DFT results

Q: What does DFT (r2SCAN) give for Fe5Al6 in Immm?
A: The density of states within about 0.4 eV of the Fermi energy is 0.658 states/eV per atom, the spin polarisation near the Fermi level is -40.22 % and the largest atomic spin magnetic moment is 2.179 μB.

Task: estimate the mBEEF result for Ga4NP2As in P3m1 (on the lattice of Al4NP2As).
Answer: density of states within about 0.2 eV of the Fermi energy 0.045 states/eV per atom

Task: estimate the DFT (r2SCAN) result for Cr3GaN in Cmcm (remark: doubtful).
Answer: net spin moment 0.40 μB/atom

Task: estimate the hybrid DFT (HSE06) result for MgZrRuRh in P4/nmm (remark: doubtful: it includes the strain energy of another functional's geometry).
Answer: total-energy difference E − E(ordered F-43m) 3.759 meV per atom